Calculated properties

cubic CuNi2O4 [Fd-3m] | DFT-r2SCAN | maximum on-site magnetic moment 0.82 μB | saturation magnetisation μ_0M_s 0.17 T | modulus of the electron spin polarization P(E_F) 100 %
tetragonal NaAlS2 [I-42d] | r²SCAN+rVV10 | modulus of rigidity 11 GPa | Young's modulus E 29 GPa